DFT results

Formula; Symmetry; System; Functional; Remark; Result
Mg6Pt5Ag; -; (001)-oriented film, about 14 Å thick ({101} on the underlying tetragonal axes), with Cd for the outermost Mg; HSE06 hybrid DFT; -; density of states within about 0.2 eV of the Fermi level 0.243 states/eV per atom
MgZr2Pt; P4mm; -; r2SCAN meta-GGA; -; "density of states within about 0.2 eV of the Fermi level 0.478 states/eV per atom; mean Fermi velocity 5.147 10⁵ m/s"
NbV4Mn5; P4/mmm; (101) surface, 8.5 Å film; r2SCAN+rVV10; -; density of states within about 0.2 eV of the Fermi level 0.740 states/eV per atom
rhombohedral Y4Zn3Sn; R-3m; -; r2SCAN+rVV10; -; density of states within about 0.2 eV of the Fermi level 0.636 states/eV per atom
monoclinic Hf5TaC6; C2/m; (010) surface plane, 14.6 Å film; DFT (PBEsol); -; density of states within about 0.2 eV of the Fermi level 0.287 states/eV per atom
trigonal V4Au2CN; P-3m1; -; OFR2; -; density of states within about 0.2 eV of the Fermi level 0.642 states/eV per atom
WRhPt; Imm2; (110) surface, 8.9 Å film; r2SCAN+SOC; -; density of states within about 0.2 eV of the Fermi level 0.872 states/eV per atom
rhombohedral TaSe2; R-3m; 2D sheet, 1 layer; r2SCAN+D3(BJ); -; density of states within about 0.2 eV of the Fermi level 0.577 states/eV per atom
Ru2RhPt; P4mm; (110) surface, 7.6 Å film; r2SCAN+rVV10; -; density of states within about 0.2 eV of the Fermi level 1.230 states/eV per atom
tetragonal ordered ScSe0.8S0.2; I4/m; (100) surface plane, 8.5 Å film; DFT (PBEsol); -; density of states within about 0.2 eV of the Fermi level 0.645 states/eV per atom
orthorhombic CaAuInGa; Cmc21; -; DFT-LDA; -; density of states within about 0.2 eV of the Fermi level 0.329 states/eV per atom
cubic TaWCr2; Fm-3m; (110) surface plane, 6.4 Å film; HSE03+SOC; -; density of states within about 0.2 eV of the Fermi level 0.817 states/eV per atom
CaZn2GaAl; Imm2; -; DFT (PBEsol); -; density of states within about 0.2 eV of the Fermi level 0.358 states/eV per atom
Ca2LaIr; Pnma; (010) surface, 9.6 Å film; mBEEF; -; density of states within about 0.2 eV of the Fermi level 0.898 states/eV per atom
monoclinic Pd7Cu5; C2/m; (100) surface plane, 7.2 Å film; DFT (PBEsol); doubtful: the cells may differ in a second way, such as a distortion that only some of them made, so their differences needn't come from the stated change; density of states within about 0.2 eV of the Fermi level 1.487 states/eV per atom
monoclinic Zr3W3N4; C2; -; HSE06 hybrid DFT; -; density of states within about 0.2 eV of the Fermi level 0.344 states/eV per atom
tetragonal CeRh2Ge2; I4/mmm; (100) surface plane, 4.1 Å film; DFT (PBEsol); -; density of states within about 0.2 eV of the Fermi level 2.006 states/eV per atom
Al5Se8; -; (001) film, about 10 Å thick; TM; -; density of states within about 0.2 eV of the Fermi level 0.333 states/eV per atom
WSi2C3; Imm2; (010) surface, 9.6 Å film; DFT (PBEsol); -; density of states within about 0.2 eV of the Fermi level 0.277 states/eV per atom
trigonal PtAu2; P-3m1; (11-20) surface plane, 5.7 Å film; vdW-DF2; -; density of states within about 0.2 eV of the Fermi level 0.555 states/eV per atom
tetragonal Ta2Pt; I4/mcm; -; DFT-LDA; -; density of states within about 0.2 eV of the Fermi level 0.742 states/eV per atom
tetragonal NiIn3; P42/mnm; (100) surface plane, 10.1 Å film; vdW-DF-cx; -; density of states within about 0.2 eV of the Fermi level 0.553 states/eV per atom
TaCuZn2; P4mm; (110) surface, 5.9 Å film; mBEEF; -; density of states within about 0.2 eV of the Fermi level 0.430 states/eV per atom
hexagonal TaSnSe2; P63/mmc; -; r2SCAN meta-GGA; doubtful; density of states within about 0.2 eV of the Fermi level 0.387 states/eV per atom
tetragonal MgSc5Ni4; P4/mmm; (101) surface plane, 12.4 Å film; r2SCAN meta-GGA; -; density of states within about 0.2 eV of the Fermi level 0.785 states/eV per atom
Mg3ZnIn; C2/m; (100) surface, 10.0 Å film; DFT (PBEsol); -; density of states within about 0.2 eV of the Fermi level 0.381 states/eV per atom
orthorhombic TiNb2Ge6; C222; (001) surface plane, 6.8 Å film; r2SCAN meta-GGA; -; density of states within about 0.2 eV of the Fermi level 0.933 states/eV per atom
hexagonal LaIrZn; P-6m2; -; DFT-LDA; -; "density of states within about 0.2 eV of the Fermi level 0.469 states/eV per atom; mean Fermi velocity 4.118 10⁵ m/s"
MgY2Se3; -; (001)-oriented film, about 9 Å thick (on the ordered crystal's own axes), with Dy for the outermost Y; DFT (PBEsol); doubtful; density of states within about 0.2 eV of the Fermi level 2.607 states/eV per atom
orthorhombic UBC; Cmcm; -; HSE06 hybrid DFT; -; density of states within about 0.2 eV of the Fermi level 0.628 states/eV per atom
orthorhombic Hf3Ti2In; Cmmm; (010) surface plane, 19.8 Å film; DFT-LDA; -; density of states within about 0.2 eV of the Fermi level 1.508 states/eV per atom
orthorhombic CoAsS; Pmn21; (010) surface plane, 18.1 Å film; r2SCAN+SOC; -; density of states within about 0.2 eV of the Fermi level 0.137 states/eV per atom